According to DFT-r2SCAN, a free-standing 2D crystal of Mo1 Re1 Se4 (uniaxial Δa/a_0 = -0.5%, with a the shortest lattice vector) has a transverse strain in the plane of 0.090 %.
According to DFT-r2SCAN, a sheet of Sb4SSeTe4 (-1% uniaxial strain along a shortest lattice vector) has a transverse strain in the plane of 0.468 %.
According to DFT-HSE06, a sheet of NbSe2Cl2 (-1% uniaxial strain in its plane, at right angles to a shortest lattice vector) has a transverse strain in the plane of 0.493 %.
At the DFT-HSE06 level, a free-standing 2D crystal of B3 Ga1 N2 P2 (in-plane uniaxial ε = +2%, ⊥ shortest lattice translation) shows a transverse strain in the plane of -0.293 %.